Calculated properties

1. beta-dirhodium trioxide: a fit to the RPA's screening (on r2SCAN's bands) inverse range of the screening 1.49 Å⁻¹
2. Cu2HgSiSe3S in Cm: DFT (r2SCAN) density 5.99 g/cm³, energy above competing phases 11 meV/atom, cohesive energy 3.32 eV/atom
3. Ta2Tc5Ge2 in P3m1: DFT (r2SCAN) density 12.42 g/cm³, energy above competing phases 11 meV/atom, cohesive energy 6.43 eV/atom, states at Fermi level 0.21 per eV per atom
4. CaAgI3 in R-3: DFT (r2SCAN) shear modulus 5 GPa, Young's modulus 13 GPa
5. CaZn2Si4As6 in P3: DFT (r2SCAN) magnetic moment 0.0 μB/atom
6. Ti6CrFe14Si7 in R-3: DFT (r2SCAN) formation energy -0.5 eV/atom
7. LiZrSe2 in P-3m1, (10-12) surface: DFT (r2SCAN) surface energy 0.5 J/m2
8. YAcSb2Te2 in P4mm: r2SCAN+rVV10 field gradient Vzz at Sb -45.75 10²¹ V/m², asymmetry η of the gradient at Sb 0.00, frequency of ¹²¹Sb's highest NQR line 180.2 MHz
9. TaIrSn in F-43m, temperature: 300, grain: 50: Boltzmann equation in PET-MAD, on a structure that the potential relaxed and DFT didn't share of the lattice thermal conductivity that is tunnelling between modes at 300 K by the Boltzmann equation in a learned potential 0.38 %, share of the heat-carrying phonons' scattering that is by four-phonon collisions at 300 K by the Boltzmann equation in a learned potential 4.0 %, free path beyond which half of the heat is carried at 300 K by the Boltzmann equation in a learned potential 63.9 nm, lattice thermal conductivity along a at 300 K by the Boltzmann equation in a learned potential 15.20 W/(m K), lattice thermal conductivity along b at 300 K by the Boltzmann equation in a learned potential 15.20 W/(m K), lattice thermal conductivity along c at 300 K by the Boltzmann equation in a learned potential 15.20 W/(m K)
10. Li2Nb5Pd in Cmmm: DFT (r2SCAN) volume 17 Å³/atom
11. Ga11Ti2V11O48 in P1: DFT (r2SCAN) bulk modulus 173 GPa
12. YZr2N3 in I4/mmm: isotropic Eliashberg theory in r2SCAN superconducting temperature by isotropic Eliashberg theory 8.2 K
13. Ge19S22 in Amm2: r2SCAN+D4 computed Kane energy of the transition across the least direct gap 1.77 eV
14. Mo2RuAl4B2 in I-4m2: DFT (r2SCAN) resistivity at 300 K of a square wire 8 nm wide in r2SCAN, with any correction for spin-orbit coupling 40.2 μΩ cm, Drude lifetime of the electrons at 300 K in r2SCAN, with any correction for spin-orbit coupling 25.9 fs, phonon-limited resistivity at 77 K by Ziman's formula in r2SCAN, with any correction for spin-orbit coupling 3.14 μΩ cm, plasma energy in r2SCAN, with any correction for spin-orbit coupling 2.37 eV, rise of the phonon-limited resistivity with temperature at 300 K in r2SCAN, with any correction for spin-orbit coupling 0.423 % per K, ratio of the highest to the lowest resistivity by direction 154.77
15. ZnInAl2As3Se in Pmm2, temperature: 300: Boltzmann equation in r2SCAN mean lattice thermal conductivity in r2SCAN at 300 K 14.2 W/(m K), lattice thermal conductivity in its worst direction at 300 K by the Boltzmann equation in r2SCAN 12.28 W/(m K), ratio of the best direction's lattice thermal conductivity to the worst's at 300 K by the Boltzmann equation in r2SCAN 1.24, mean width of the phonons, as a share of their frequency, at 300 K by the Boltzmann equation in r2SCAN 0.90 %, share of the lattice thermal conductivity that is tunnelling between modes at 300 K by the Boltzmann equation in r2SCAN 0.48 %
16. GaAsSe in R-3m: r2SCAN+rVV10 shear modulus 18 GPa, Young's modulus 45 GPa